Zr substituting for La in La6Ga2NO (space group I4/mmm) (1 in 18) was studied in DFT-r2SCAN, where its density of states within about 0.4 eV of the Fermi level equals 0.580 states/eV per atom.

Within vdW-DF-C09, rhombohedral In3La2MgSr2 (space group R3m) is found to have a density of states within about 0.4 eV of the Fermi level of 0.761 states/eV per atom.

A neutral vacant copper site (site 3 of 4) in monoclinic Au5Cu7 (space group C2/m) (simulation box of 36 atoms) was studied in r2SCAN+D3(BJ)-ATM+SOC, where its density of states within about 0.4 eV of the Fermi level equals 0.294 states/eV per atom.

A neutral vacant strontium site (site 2 of 2) in tetragonal HfNb2O9Sr3 (space group P4/mmm) (simulation box of 30 atoms) was studied in DFT-r2SCAN, where its density of states within about 0.4 eV of the Fermi level equals 0.172 states/eV per atom.